Computed values

P-3m1 HfSe2(0001) on R-3 CrCl3(0001) by r²SCAN+rVV10 -> work of separation W_sep 0.207 J/m², shortest nearest-neighbour distance across the interface 3.49 Å, interfacial dipole shift 0.0311 eV
Ge/Si0.625Ge0.375 heterojunction on a (110) Si substrate by HSE06+SOC -> conduction band lineup (Si0.625Ge0.375 measured from Ge) -0.0632 eV, valence band lineup (Ge measured from Si0.625Ge0.375) 0.685 eV, computed energy gap of Ge 0.173 eV, computed energy gap of Si0.625Ge0.375 0.795 eV
rhombohedral Ti2O3(11-20)/B1 MgO(100) interface by r²SCAN+rVV10 (remark: this method failed a lab check: work of separation) -> work of separation W_sep 1.07 J/m²
PbSn3O8 (#10), face: (1 0 0) by r2SCAN -> contribution of {100} to the surface area of the equilibrium crystal shape (ECS) 14 %